According to r2SCAN+rVV10, CsBaTa3Ru8In2Sn5 in Pmmm has a volume of 22.9 Å³ per atom.
According to r2SCAN meta-GGA, Sr4Ni3O10 in P21/c has a volume of 12.2 Å³ per atom.
According to r2SCAN meta-GGA, BiBr2ClSSe3W2 in C2 has a volume of 26.9 Å³ per atom.
At the r2SCAN meta-GGA level, N5Tb4Zr2 in R-3m shows a volume of 15.3 Å³ per atom.
At the r2SCAN+rVV10 level, B16O2RbSc7Ta2 in R-3m shows a volume of 10.3 Å³ per atom.
At the r2SCAN+rVV10 level, Cd7Cl2S8Zn2 in P-4m2 shows a volume of 24.1 Å³ per atom.
According to r2SCAN meta-GGA, CaHf2N3 in Immm has a volume of 12.3 Å³ per atom.
According to r2SCAN meta-GGA, Be4NaP3 in Cmcm has a volume of 13.8 Å³ per atom.